Calculated properties

r2SCAN ΔSCF on r2SCAN+rVV10 geometries run on amorphous SiO2 bearing 4.1 OH groups per square nanometer, C atom (in a molecule with no bond to the surface; bonded to H, 2 C and Ru; one of 5 alike) of intact adsorbed RuCpEt(CO)2, adsorption density 0.69 nm⁻² (remark: not checked against measurements; one small patch, and a learned potential made the glass; the surface is metastable, as it has a lower form) finished: core-level C 1s binding-energy shift (relative to C bonded to H, 2 C and Ru in gaseous RuCpEt(CO)2) = -0.47 eV, initial-state part of the C 1s shift (relative to C bonded to H, 2 C and Ru in gaseous RuCpEt(CO)2) = 0.18 eV, final-state (screening) part of the C 1s shift (relative to C bonded to H, 2 C and Ru in gaseous RuCpEt(CO)2) = -0.65 eV